DFT results

Si, interstitial Nb, charge 0, spin 1/2, about C3v symmetry, nucleus: Si with 4 Si at 2.35 to 2.48 Å and 1 Nb at 2.74 Å, 2.74 Å from the atom with the most spin, mean of 3 alike; DD-PBE0 on HSE06 geometries (remark: sensitive to the k-mesh; the isotropic part lacks core polarization); isotropic ²⁹Si hyperfine coupling a: -5.46 MHz; axial ²⁹Si hyperfine coupling b (A∥ = a + 2b): -8.93 MHz